Computed values

Crystal & Space group & System & Theory & Remark & Result \\
\hline
single Cr atom on suspended 1H-MoS$_{2}$ monolayer with a nearest opposite-face pair of S vacancies at 6% biaxial tension & - & - & HSE06+rVV10 on r2SCAN+rVV10 geometries & not checked against measurements; assumes that the spin changes freely; leaving the opening costs more & barrier to pass through the sheet from where it lands 0.64 eV \\
cubic Mo$_{3}$Al & #223 & Cr$_{3}$Si-type, uniaxial tension along [100], other stress components relaxed & RPBE & past the first instability in r2SCAN & true tensile stress (at 20% tensile strain) 35.6 GPa; true tensile stress (at 22.5% tensile strain) 36.2 GPa; true tensile stress (at 25% tensile strain) 36.6 GPa; true tensile stress (at 27.5% tensile strain) 36.6 GPa; true tensile stress (at 30% tensile strain) 36.4 GPa; true tensile stress (at 32.5% tensile strain) 35.9 GPa \\
the aqueous cleavage of the Ge-Si bond of GeH2F-SiH3 (a cluster model of SiGe) by OH⁻ & - & 3 further explicit waters, etchant at 1 mol/L, associative path & PBE0-D3(BJ)/SMD//B3LYP-D4 & this method missed its lab check; ωB97M-V's barriers for Ge and SiGe are far above those from measured etch rates & Gibbs energy barrier at 25 °C (largest rise from the reactants or any minimum reached first) 89.6 kJ/mol; log10 of the Eyring rate per bond in s⁻¹ (25 °C, 1 mol/L of etchant) -2.9 \\
a-Ga-Zn-O (cation ratio Ga:Zn = 1:2) & - & Zn atom (bonded to 4 O; 3.25 Å from the defect) at an O vacancy with one H 2.1 Å away (charge +1; as H on metal; the missing O was bonded to 3 Ga; the metals nearest to the vacant site are Ga at 1.9 Å, Ga at 2.2 Å, Ga at 2.4 Å, Zn at 2.6 Å and Zn at 2.7 Å) & HSE06 on r2SCAN geometries & such values missed their lab check; a learned potential made the glass & quadrupole coupling C_Q of ⁶⁷Zn 18.8 MHz \\
orthorhombic antimony selenide & #62 & $\mathrm{Mo_{i}}$ & r2SCAN+rVV10 & the spin is unsure; a lower state may be missing & unpaired electrons (charge -4) 0.0; local moment on the Mo atom (charge +5, in its PAW sphere) 1.01 μB; local moment on the Mo atom (charge +4, in its PAW sphere) 1.67 μB; local moment on the Mo atom (charge +3, in its PAW sphere) 2.27 μB; local moment on the Mo atom (charge -2, in its PAW sphere) 1.47 μB; local moment on the Mo atom (charge -3, in its PAW sphere) 0.78 μB \\
monoclinic HfO2 & P21/c & S on O's site next to a vacancy of Hf, charge -1, spin 1/2, on the O site with 3 Hf at a mean 2.08 Å, about C1 symmetry, nucleus: S with 1 O at 1.61 Å and 2 Hf at 2.77 to 3.30 Å, part of the defect and with the most spin & DD-PBE0 on HSE06 geometries & this charge is never the stable one; the isotropic part lacks core polarization & isotropic ³³S hyperfine coupling a 33.0 MHz; axial ³³S hyperfine coupling b (A∥ = a + 2b) 71.9 MHz \\
single Pt adatom at an A step (with a square microfacet) of Ru(0001) & - & - & DFT-PBEsol & the same calculation in r2SCAN+rVV10 missed its lab check on metal adatoms & adsorption energy at the step's foot, from the free atom (negative if bound) -7.005 eV \\
interstitial H near the interface of nitrided SiO2 on 4H-SiC(11-20) & - & 1.4 Å into the amorphous SiO2 from interface 1, bonded to 1 N at charge +1, bonded to 1 Si at charge -1, Fermi level at the VBM of 4H-SiC, against H2 molecules & DFT-r2SCAN & one site in one model; not checked against measurements & formation energy (charge -1) 3.32 eV \\
orthorhombic PdSi (palladium monosilicide) & #62 & MnP prototype, b < a < c setting, [010] tensile loading, other stresses relaxed to zero & DFT-PBEsol & not checked against measurements; in r2SCAN an instability sets in before the peak & engineering tensile strain at the peak stress 17.5 % \\
fluorinated (111) surface of cubic bixbyite In$_{2}$O$_{3}$, 3.4 F atoms/nm² & - & reaction In* + 3 F* + 3 NH3(g) → In vacancy + In(NH2)3(g) + 3 HF(g) at a top In atom (originally bonded to 3 O and 3 F), lateral cell area of 1.78 nm² & HSE06-D3(BJ)//r2SCAN+rVV10 & r2SCAN+rVV10 missed its lab check on which materials etch & overall reaction energy per atom removed 7.56 eV \\
rutile SnO2 & P42/mnm & Mn on Sn's site, charge -1, spin 2, about C2h symmetry, nucleus: O with 2 Sn at 2.00 to 2.01 Å and 1 Mn at 2.12 Å, 2.12 Å from the atom with the most spin, mean of 2 alike & r2SCAN on HSE06 geometries & in a test radical the isotropic part was over 25% off the all-electron value & isotropic ¹⁷O hyperfine coupling a -14.7 MHz; axial ¹⁷O hyperfine coupling b (A∥ = a + 2b) -1.54 MHz \\
OH⁻-induced splitting of Ti(OH)$_{3}$-OTi(OH)$_{3}$ (TiO$_{2}$ model cluster) at its Ti–O bond under aqueous conditions & - & no further explicit waters, etchant at 1 mol/L, hydrolysis & ωB97M-V/SMD//B3LYP-D4 & this method missed its lab check; the metal has fewer neighbors than in many solids, so may react far more easily than its film; the metal may hold too few waters; with so few waters the barrier may be far off; ωB97M-V's barriers on metals are below measured ones; forms with a further bridge, which can be much lower, were left out & gas-phase electronic part of the Gibbs energy barrier at 25 °C 46.9 kJ/mol; continuum solvation part of the Gibbs energy barrier at 25 °C -9.8 kJ/mol; zero-point part of the Gibbs energy barrier at 25 °C -6.7 kJ/mol; thermal enthalpy part of the Gibbs energy barrier at 25 °C -0.4 kJ/mol; entropic (-TΔS) part of the Gibbs energy barrier at 25 °C 1.2 kJ/mol \\
the reaction MoO2I2* → MoO2I* + I* on Mo(321) precovered with 16.2 B per nm² & - & 1.11 nm² cell & harmonic transition-state theory on r2SCAN+rVV10//rev-vdW-DF2 & the same calculation in rev-vdW-DF2 missed its lab check on clean surfaces' barriers; it may split as it lands; the search may have missed a lower arrangement of the layer; no saddle was found on the path; may be too fast, as any rise to the separated fragments isn't counted & log10 of the forward rate constant in s⁻¹ (200 °C) 11.1; log10 of the forward rate constant in s⁻¹ (300 °C) 11.6; log10 of the forward rate constant in s⁻¹ (400 °C) 12.0 \\
the aqueous cleavage of the Si-C bond of Si(OSiH3)2(OH)-CH3 (a cluster model of a low-k organosilicate) by H3PO4 & - & 3 further explicit waters, etchant at 1 mol/L, direct path with no adduct & r2SCAN-D4/SMD//B3LYP-D4 & this method missed its lab check; the change with temperature is unreliable & log10 of the Eyring rate per bond in s⁻¹ (80 °C, 1 mol/L of etchant) -14.6; log10 of the Eyring rate per bond in s⁻¹ (160 °C, 1 mol/L of etchant) -11.8 \\
gaseous AsH2 & - & name: arsenic dihydride & binary-encounter-Bethe (BEB) theory on G0W0 levels//ωB97X-D3(BJ) & not checked against measurements & electron-impact ionization rate coefficient (Maxwellian electrons, kT = 2 eV) 2.3e-16 m³/s; electron-impact ionization rate coefficient (Maxwellian electrons, kT = 3 eV) 1.7e-15 m³/s; electron-impact ionization rate coefficient (Maxwellian electrons, kT = 5 eV) 1e-14 m³/s; electron-impact ionization rate coefficient (Maxwellian electrons, kT = 10 eV) 4.5e-14 m³/s \\
hexagonal lanthanum oxide & - & $\mathrm{Cr_{La}}$, M$_{tot}$ = 2 μ_B at q = +1, M$_{tot}$ = 3 μ_B at q = 0 & DFT-HSE06 & from an extrapolated curve; such barriers missed their lab check, and real ones can be far lower & classical capture barrier from the configuration-coordinate curves (electron capture at charge +1) 0.09 eV \\
hexagonal Co (cobalt) & #194 & (0001) cleavage through a layer of interstitial B, B coverage 4.78 atoms nm⁻² or 1 per 4 primitive 1×1 cells, no net cell charge, cleavage through a 1.98 Å interlayer gap & DFT-PBEsol & - & largest atomic magnetic moment (at a rigid opening of 2.2 Å) 1.86 μB; largest atomic magnetic moment (rigidly separated, far apart) 1.86 μB \\
beta-silicon nitride & - & $\mathrm{O_{N}}$–$\mathrm{Al_{Si}}$ complex, N site, CN = 3 (Si), d$_{avg}$ = 1.73 Å, M = 0 μB (q = 0), 1 μB (q = -1) & r2SCAN + one-dimensional multiphonon theory with HSE06 coupling & one charge is never the lowest (negative U); one vibration describes it poorly; other routes probably dominate; such values missed their lab check badly, and real capture can be far faster & direct multiphonon capture cross-section at 300 K (hole capture at charge -1) 2e-20 cm² \\
reaction Cu(iPr-amd)* + H* → Cu* + HiPr-amd* on Al/Cu-terminated θ-CuAl2(101) & - & HiPr-amd: N,N'-diisopropylacetamidine, iPr-amd: N,N'-diisopropylacetamidinate & optB88-vdW//rev-vdW-DF2 & the same calculation in rev-vdW-DF2 missed its lab check & activation barrier from the separately adsorbed reactants 1.45 eV \\
rock-salt magnesium oxide & - & $\mathrm{N_{O}}$–$\mathrm{B_{Mg}}$ complex, q = +1, S = 1/2, approximate Cs symmetry & r2SCAN on HSE06 geometries & this charge is never the stable one & net spin on all the B atoms -0.01 electrons; net spin on all the Mg atoms 0.03 electrons; net spin on all the N atoms 0.71 electrons; net spin on all the O atoms 0.28 electrons \\
α-cristobalite SiO2(101) with 4.9 single silanols per nm² & - & reaction Y-O-H* + LaCp3 → Y-O-La(C5H5)2* + CpH (next cycle's ligand exchange; following O-H* + YCp3 → O-Y(C5H5)2* + CpH and then O-Y(C5H5)2* + H2O → O-Y(C5H5)(OH)* + CpH and then O-Y(C5H5)(OH)* + H2O → O-Y(OH)2* + CpH; the grafted Y is bonded to three O and one OH of the surface), 1.63 nm² cell & r2SCAN+rVV10 & a surface group had already gained or lost an atom, unlike in the equation; the starting fragment isn't quite the equation's & H-C distance at the transition state (a bond that the reaction forms) 1.26 Å; La-O distance at the transition state (a bond that the reaction forms) 2.24 Å; O-H distance at the transition state (a bond that the reaction breaks) 1.45 Å; La-C distance at the transition state (a bond that the reaction breaks, shortest of 5) 3.01 Å; La-C distance at the transition state (a bond that the reaction breaks, longest of 5) 3.06 Å; lower bound on the transition state's imaginary frequency 672 cm-1 \\
cubic RuAl (ruthenium aluminide) & #221 & N-O interstitial pair, CsCl structure type, 108 lattice sites, pair separation 3.02 Å, no common host nearest neighbours, N with 2 Al and 4 Ru nearest neighbours, O with 2 Al and 2 Ru & DFT-r2SCAN & not checked against measurements; the interaction reaches far, so further shells and periodic images may matter & binding energy (positive if they attract) -0.305 eV \\
CaF2 & Fm-3m & O on F's site next to interstitial F, in its lowest form at each charge & DD-r2SCAN & the spin is unsure; not checked against measurements & lowest principal value of the elastic dipole (positive if it expands the crystal) (charge 0) 2.7 eV; middle principal value of the elastic dipole (positive if it expands the crystal) (charge 0) 6.0 eV; highest principal value of the elastic dipole (positive if it expands the crystal) (charge 0) 6.0 eV \\
tetragonal (P42/nmc) HfO$_{2}$ co-doped with 6.25 at.% Al and 6.25 at.% V (cation basis) & - & zero external stress, random alloy modelled by one Hf$_{28}$Al$_{2}$V$_{2}$O$_{64}$ SQS & DFT (LDA) & the same calculation in r2SCAN+rVV10 missed its lab check; the tetragonal cell is distorted, and is tetragonal only on average & energy relative to the polar Pca21 phase -13.9 meV per formula unit \\